First-principles data

We ran HSE06 hybrid DFT on Ag7In [Pmmm] and found that its density of states within about 0.2 eV of the Fermi energy is 0.224 states/eV per atom.

When tetragonal MgCdY6Si4 [P4/mmm] (on the lattice of MgCdY6Al4) is calculated with HSE06 hybrid DFT, the density of states within about 0.4 eV of the Fermi energy is 0.629 states/eV per atom.

When monoclinic Ag2CdSiS2Se2 [C2] is calculated with r2SCAN meta-GGA, the directional harmonic mean hole mass ⟨1/m_h*⟩⁻¹ is 1.019 m₀ and the median of the energy distribution of optical transitions is 5.481 eV.

When Ag3AuCd2Ge2S4Se4 [C2] is calculated with HSE06 hybrid DFT, the ⟨d_NN⟩ (Au site, 4-fold coordination) is 2.827 Å.

When SrBiFeZrO6 [R3] is calculated with DFT (PBEsol) (remark: not the ground state; doubtful: two programs disagree under PBEsol), the CBM effective mass is 3.56 m₀.

When tetragonal Sr3ZnS4 [P4/mmm] is calculated with GW (G₀W₀@r2SCAN), the theoretical band gap E_g is 2.63 eV.

When rhombohedral MnFeCo4Ga2 [R-3m] (R-3m order with 50% unlike pairs) is calculated with MACE-MPA-0 (machine-learned potential), the C44 is 78.44 GPa, the max. Γ phonon freq. (computed cell) is 247.4 cm^-1, the configurational energy relative to the ordered R-3m structure containing 100% unlike pairs is 53.82 meV atom⁻¹, the ν_H is 0.284, the isotropic aggregate V_P is 5.903 km s⁻¹ and the transverse sound velocity v_t of the polycrystalline aggregate is 3.242 km s⁻¹.

When cubic ErZrCo2 [Fm-3m] (+3% biaxial strain in the (110) plane, other dimensions held) is calculated with HSE06 hybrid DFT, the net magnetic moment μ is 1.09 μ_B/atom.